| Compound | Case | Functional | Remark | Result |
|---|---|---|---|---|
| α-In₂Se₃-type monolayer Al₂S₂Se (S-Al-Se-Al-S, bottom to top) | fixed-lattice homogeneous switching | LDA | not checked against measurements | barrier to ferroelectric switching 37.16 meV per 5-atom cell |
| α-In₂Se₃-type monolayer In₂S₂Se (S-In-Se-In-S, bottom to top) | fixed-lattice homogeneous switching | r2SCAN+rVV10 | not checked against measurements | barrier to ferroelectric switching 15.68 meV per 5-atom cell |
| In₂SSe₂ monolayer, α-In₂Se₃ structure, sulfur-indium-selenium-indium-selenium from the bottom | polar structure (tetrahedral metal below), homogeneous polarization reversal with the lattice held fixed | LDA | not checked against measurements | energy barrier to reverse the polar form 33.14 meV per 5-atom cell; back-switching barrier from the reversed form 26.61 meV per 5-atom cell |
| Ga₂SSe₂ monolayer, α-In₂Se₃ structure, sulfur-gallium-selenium-gallium-selenium from the bottom | polar structure (tetrahedral metal below), homogeneous polarization reversal with the lattice held fixed | PBEsol | not checked against measurements | energy barrier to reverse the polar form 113.99 meV per 5-atom cell; back-switching barrier from the reversed form 81.77 meV per 5-atom cell |
| α-In₂Se₃-type single layer of GaInSSe₂ whose five atomic planes run Se, Ga, S, In, Se from the bottom up | polar structure (tetrahedral metal below), homogeneous polarization reversal with the lattice held fixed | r2SCAN+rVV10 | not checked against measurements | energy barrier to reverse the polar form 599.46 meV per 5-atom cell; back-switching barrier from the reversed form 0.53 meV per 5-atom cell |
| α-In₂Se₃-type single layer of AlInSeTe₂ whose five atomic planes run Te, Al, Se, In, Te from the bottom up | polar structure (tetrahedral metal below), homogeneous polarization reversal with the lattice held fixed | r2SCAN+rVV10 | not checked against measurements | energy barrier to reverse the polar form 346.12 meV per 5-atom cell; back-switching barrier from the reversed form 48.11 meV per 5-atom cell |